Calculated properties

We ran r2SCAN on CrVO4-type gallium orthophosphate and found that its static dielectric constant is 9.9. When GaPO4 (alpha-quartz type, P3121) is measured, the static permittivity is 6.6 (single crystal, along c, 298 K, clamped).

When Ge3PtSr (I4mm, tetragonal) (at 5 GPa) is calculated with HSE06, the volume is 19.5 Å³/atom.

We ran PET-OMat-S (machine-learned potential) on Co6Sc4TiV (C2/m, monoclinic) and found that its lowest optical phonon at the zone centre (negative if imaginary) is 89.52 cm⁻¹.

We ran PET-MAD-S 1.6 (machine-learned potential) on NaRbS (P4/nmm, tetragonal) (-1% uniaxial strain parallel to [001]) and found that its mean lattice thermal conductivity at 300 K is 1.885 W/(m K), its lattice thermal conductivity across the c axis at 300 K is 2.088 W/(m K), its lattice thermal conductivity along the c axis at 300 K is 1.476 W/(m K) and its mean lattice thermal conductivity at 300 K with a single isotope of each element is 1.890 W/(m K).